First-principles data

compound  symmetry  functional  result
VAu5  Cmmm  r2SCAN  formation energy -0.05 eV/atom
HfW2O8  P213, no. 198  r2SCAN+rVV10  magnetic moment 0.00 μB/atom